amorphous oxide of In and Ga in the atomic ratio 1:5, O atom (bonded to 3 Ga; 2.84 Å from the defect) (the higher in coupling of 2 such) at an O vacancy with two H 3.9 and 4.1 Å away (charge 0; as two H on metals; the missing O was bonded to 3 Ga; the metals nearest to the vacant site are Ga at 2.1 Å, Ga at 2.1 Å, Ga at 2.8 Å, Ga at 2.9 Å and Ga at 2.9 Å) | LAK on r²SCAN geometries (remark: such values missed their lab check; a learned potential made the glass; includes a lasting rearrangement of the glass) | ¹⁷O quadrupolar coupling constant C_Q 4.69 MHz